Simulation summary

We ran r2SCAN on Mo7Ni2Rh [P3m1, #156] (at the lattice parameters of Ru7RhNi2) and found that its density of states within about 0.2 eV of the Fermi level is 0.904 states/eV per atom.

When Ir3RhAl4 [P2/m] is calculated with r2SCAN, the density of states within about 0.2 eV of the Fermi level is 0.481 states/eV per atom.

We ran WC on Pt2AgSn4 [R-3m] and found that its density of states within about 0.2 eV of the Fermi level is 0.342 states/eV per atom.

When Se4Zr5 [I4/m, #87] is calculated with HISS, the density of states within about 0.2 eV of the Fermi level is 0.523 states/eV per atom.

We ran TM on B3NbTa [Amm2, #38] (uniaxially strained by +1% along [010]) and found that its density of states within about 0.2 eV of the Fermi level is 0.267 states/eV per atom.

We ran PBEsol on V2TaMn3 [P4/mmm] and found that its density of states within about 0.2 eV of the Fermi level is 0.359 states/eV per atom.

When CGeSi4Sn2 [Pm, #6] is calculated with revTPSS, the density of states within about 0.2 eV of the Fermi level is 0.117 states/eV per atom.

When CGe3Hf2Si2 [Cmm2, #35] is calculated with r2SCAN, the density of states within about 0.2 eV of the Fermi level is 0.334 states/eV per atom.

We ran LDA on AsGaInSb [P4/mmm, #123] and found that its density of states within about 0.2 eV of the Fermi level is 0.528 states/eV per atom and its mean Fermi velocity is 8.556 10⁵ m/s.

We ran WC on Fe3Ni [Cmmm] and found that its density of states within about 0.2 eV of the Fermi level is 1.075 states/eV per atom, its mean Fermi velocity is 2.820 10⁵ m/s, its spin polarisation near the Fermi level is -17.37 % and its largest spin moment on one atom is 2.505 μB.

When beta-W-type InNb3 is calculated with WC, the density of states within about 0.2 eV of the Fermi level is 1.613 states/eV per atom.

When MoS2Se2Ti [P-6m2, #187] is calculated with rev-vdW-DF2, the density of states within about 0.2 eV of the Fermi level is 0.456 states/eV per atom.

When Se4SnTa2 [Imm2, #44] (ε_biax = +3.6% in the (100) plane) is calculated with SOGGA, the density of states within about 0.2 eV of the Fermi level is 0.383 states/eV per atom.

We ran HSE06 on Ir4AgCu [Amm2] (+2.4% uniaxial strain along [010]) and found that its density of states within about 0.2 eV of the Fermi level is 0.645 states/eV per atom, its energy relative to the unstrained cell is 5.947 meV/atom and its uniaxial stress, positive in tension is 4.513 GPa.

We ran optPBE-vdW on F6InMn [R-3m, #166] and found that its density of states within about 0.2 eV of the Fermi level is 0.194 states/eV per atom, its spin polarisation near the Fermi level is -6.82 % and its largest spin moment on one atom is 2.545 μB.

We ran PBEsol on Fe3Pd [P2/m, #10] and found that its density of states within about 0.2 eV of the Fermi level is 0.776 states/eV per atom, its mean Fermi velocity is 3.346 10⁵ m/s, its spin polarisation near the Fermi level is -52.97 % and its largest spin moment on one atom is 2.681 μB.